Simulation summary

With r2SCAN+rVV10, we obtain for Ni_1 on W(100) (remark: the slab's magnetism may be an artefact) a shortest interatomic distance to W at the equilibrium adsorption site (lowest in energy) of 2.49 Å, a vertical adatom height in the most favourable adsorption site, referenced to the clean surface's outermost atom of 1.00 Å, a net Bader charge at the lowest-energy adsorption site of -0.69 e and an adatom local spin magnetic moment, magnitude, by Hirshfeld analysis at the energetically most favourable site of 0.02 Bohr magnetons.